With r²SCAN, we obtain for the (100) surface of Ag8As [I4/mmm] (13.0 Å film) a mean nearest-neighbor separation of 2.816 angstrom, a distance between the top and bottom atomic planes of the slab of 11.47 angstrom and a separation of the closest pair of atoms of 2.678 angstrom. Calculations on the (100) face of PbFCl-type NdSeF (4.0 Å film) with PET-OMat-S (machine-learned potential) yield a surface energy of 0.38 J m⁻². Calculations on a film with its surfaces parallel to the (010) planes of TiTaO4 (titanium tantalum oxide) (about 11 Å thick (on the ordered crystal's own axes), with Se for the outermost O) with HSE (remark: doubtful) yield a conduction band minimum below the vacuum level of 4.48 eV. With DFT-LDA, we obtain for a neutral Si vacancy (5-fold site) in Ca2Pt7GaSi3 [I-4m2] (26-atom cell, from the pure elements) (remark: doubtful: it includes the strain energy of another functional's geometry) a ΔE_f of 3.65 eV. Calculations on La incorporated on the Y sublattice (La_Y) (8-fold site) in intermetallic Y3Pd2Ga [No. 123] (1 in 12) with r2SCAN+SOC (remark: doubtful: it includes the strain energy of another functional's geometry) yield a substitution energy E_sub of 0.35 eV. Calculations on Ca3Mn6S2I16 [No. 8] (middle pair) with HSE yield a theoretical max. energy gap near E_F of 2.516 eV, a M_tot per cell of 28 μB and a max. atomic spin moment m_s of 4.543 μB. With SevenNet-l3i5 (machine-learned potential), we obtain for Pt incorporated on the Pd sublattice (Pt_Pd) in intermetallic La2Ir3PdAl4 [No. 115] (1 in 4) a substitution energy E_sub of -0.57 eV. Calculations on Ge6SiC [No. 160] with PET-OMAD-S (machine-learned potential) yield a cell volume per atom of 19.5 Å³ per atom.